When monoclinic Pu2VCl8 (C2/m, #12) is calculated with r2SCAN+U+rVV10, the mean Bader basin volume (Pu) is 19.4 Å³, the mean Bader basin volume (V) is 11.7 Å³ and the mean Bader basin volume (Cl) is 28.0 Å³. We ran DFT-r2SCAN on orthorhombic SrCaCuGeSi2 (Fmmm, #69) and found that its interband ε2 (3 eV) is 13 and its interband ε2 (5 eV) is 6.7. When Chevrel-phase YMo6Se8 is calculated with DFT-r2SCAN, the elastic constant (C11) is 109 GPa, the elastic constant (C12) is 48.1 GPa, the elastic constant (C13) is 57.2 GPa, the elastic constant (C33) is 208 GPa, the elastic constant (C44) is 46.0 GPa and the elastic constant (C14) is 12.4 GPa. When hexagonal Ti4NiGaN2 (P-6m2, #187) is calculated with DFT-r2SCAN, the hydrostatic bulk modulus is 183 GPa.